- scheelite-type BaWO4, C2/c starting geometry: r2SCAN mass per unit volume 6.322 g/cc, ⟨dNN⟩ 1.952 Å, lattice parameter a 5.653 Å, c lattice constant 12.66 Å, minimum nearest-neighbour distance for W 1.794 Å; vs experiment: density 6.35 g/cm³ (tetragonal), a = 5.64, c = 12.689 Å (tetragonal)
- MoNbS2Se2 (P-6m2): rVV10 mass per unit volume 5.508 g/cc, ⟨dNN⟩ 2.536 Å, lattice parameter a 3.366 Å, c lattice constant 12.62 Å, average distance from the Nb site to its 6 nearest neighbors 2.503 Å
- YNi3Au2 (P6/mmm): r2SCAN mass per unit volume 11.43 g/cc, ⟨dNN⟩ 2.630 Å, lattice parameter a 5.113 Å, c lattice constant 4.229 Å, average distance from the Au site to its 6 nearest neighbors 2.579 Å
- MgAuP (P4/nmm): r2SCAN mass per unit volume 7.838 g/cc, ⟨dNN⟩ 2.607 Å, lattice parameter a 4.069 Å, c lattice constant 6.455 Å, average distance from the Au site to its 12 nearest neighbors 2.841 Å
- Zr2PdIrCu2In2 (P-4m2): r2SCAN mass per unit volume 10.21 g/cc, ⟨dNN⟩ 2.782 Å, lattice parameter a 4.578 Å, c lattice constant 6.505 Å, average distance from the Ir site to its 8 nearest neighbors 2.801 Å
- MoAl5 (P-62m): r2SCAN mass per unit volume 4.181 g/cc, ⟨dNN⟩ 2.712 Å, lattice parameter a 4.773 Å, c lattice constant 4.647 Å, average distance from the Mo site to its 12 nearest neighbors 2.772 Å; vs experiment: MoAl5 (phase not stated): density 3.981 g/cm³ (X-ray)
- ZnSc2GeO6 (P-3m1): r2SCAN+D3(BJ) mass per unit volume 4.589 g/cc, ⟨dNN⟩ 1.972 Å, lattice parameter a 3.218 Å, c lattice constant 13.07 Å, average distance from the Sc site to its 4 nearest neighbors 1.937 Å
- ordered Ba0.5Ca0.5S2 (P2/c): HSE06 mass per unit volume 3.170 g/cc, ⟨dNN⟩ 2.414 Å, lattice parameter a 8.952 Å, length of lattice vector b 4.628 Å, c lattice constant 8.743 Å, interaxial angle β in the conventional cell 117.9 degrees
- Hf4CuZnN2 (P-6m2): r2SCAN mass per unit volume 11.88 g/cc, ⟨dNN⟩ 2.389 Å, lattice parameter a 3.207 Å, c lattice constant 13.67 Å, average distance from the Cu site to its 12 nearest neighbors 2.999 Å
- TaHfMoP3 (R3): r2SCAN mass per unit volume 9.489 g/cc, ⟨dNN⟩ 2.525 Å, lattice parameter a 5.783 Å, c lattice constant 9.938 Å, average distance from the Hf site to its 6 nearest neighbors 2.561 Å
- ordered La2Si1.5Ge0.5O7 (Pm): r2SCAN mass per unit volume 4.693 g/cc, ⟨dNN⟩ 1.779 Å, lattice parameter a 5.163 Å, length of lattice vector b 8.695 Å, c lattice constant 7.669 Å, interaxial angle β in the conventional cell 105.8 degrees
- ordered Mg1.5Cd0.5Pd3Si (R3m): r2SCAN mass per unit volume 7.579 g/cc, ⟨dNN⟩ 2.563 Å, lattice parameter a 5.446 Å, c lattice constant 22.52 Å, Mg–neighbour distance averaged over the 16 closest atoms 3.066 Å, Cd–neighbour distance averaged over the 16 closest atoms 3.069 Å
- Ba2Ru (P63mc): r2SCAN mass per unit volume 5.650 g/cc, ⟨dNN⟩ 3.011 Å, lattice parameter a 4.753 Å, average distance from the Ru site to its 6 nearest neighbors 3.072 Å
- TiPt2S6 (C2/m): r2SCAN+D3(BJ) mass per unit volume 5.926 g/cc, ⟨dNN⟩ 2.392 Å, lattice parameter a 11.57 Å, length of lattice vector b 3.492 Å, c lattice constant 9.763 Å, interaxial angle β in the conventional cell 116.4 degrees
- Ga4P3N (P63mc): r2SCAN mass per unit volume 4.525 g/cc, ⟨dNN⟩ 2.118 Å, lattice parameter a 7.355 Å, c lattice constant 6.045 Å, N–neighbour distance averaged over the 4 closest atoms 2.005 Å, P–neighbour distance averaged over the 4 closest atoms 2.351 Å
- TaMo3N4 (P-3m1): r2SCAN mass per unit volume 10.71 g/cc, ⟨dNN⟩ 2.166 Å, lattice parameter a 2.858 Å, c lattice constant 11.50 Å, average distance from the Ta site to its 6 nearest neighbors 2.247 Å
- Be2CdZnTe4 (I-4): r2SCAN mass per unit volume 5.467 g/cc, ⟨dNN⟩ 2.530 Å, lattice parameter a 6.031 Å, c lattice constant 11.79 Å, average distance from the Be site to its 4 nearest neighbors 2.468 Å
- Ca2Cu3Si (R-3m): r2SCAN mass per unit volume 4.879 g/cc, ⟨dNN⟩ 2.723 Å, lattice parameter a 5.320 Å, c lattice constant 12.45 Å, average distance from the Cu site to its 12 nearest neighbors 2.847 Å
- ordered In0.75Al0.25As0.5P0.5 (Cmm2): HSE06 mass per unit volume 4.737 g/cc, ⟨dNN⟩ 2.483 Å, lattice parameter a 8.315 Å, length of lattice vector b 8.344 Å, c lattice constant 5.893 Å, P–neighbour distance averaged over the 4 closest atoms 2.525 Å
- Li6YLuBi4 (C2/m): r2SCAN mass per unit volume 7.058 g/cc, ⟨dNN⟩ 2.858 Å, lattice parameter a 16.59 Å, length of lattice vector b 4.620 Å, c lattice constant 7.993 Å, interaxial angle β in the conventional cell 118.8 degrees
- Ir3Li (P4/mmm): r2SCAN mass per unit volume 17.59 g/cc, ⟨dNN⟩ 2.679 Å, lattice parameter a 2.704 Å, c lattice constant 7.534 Å, average distance from the Li site to its 12 nearest neighbors 2.698 Å
- Mg2Cd4S3Se3 (Cm): HSE06 mass per unit volume 5.530 g/cc, ⟨dNN⟩ 2.694 Å, lattice parameter a 20.21 Å, length of lattice vector b 3.888 Å, c lattice constant 6.736 Å, interaxial angle β in the conventional cell 109.4 degrees
- AlTe (I4/mcm): r2SCAN mass per unit volume 4.461 g/cc, ⟨dNN⟩ 2.800 Å, lattice parameter a 8.352 Å, c lattice constant 6.599 Å, Al–neighbour distance averaged over the 4 closest atoms 3.017 Å
- ZrSiO4 (P4/nbm): r2SCAN mass per unit volume 5.202 g/cc, ⟨dNN⟩ 1.751 Å, lattice parameter a 5.096 Å, c lattice constant 4.507 Å, average distance from the Zr site to its 6 nearest neighbors 2.211 Å; vs experiment: ZrSiO4 (zircon, I41/amd): density 4.669 g/cm³ (298 K, X-ray diffraction)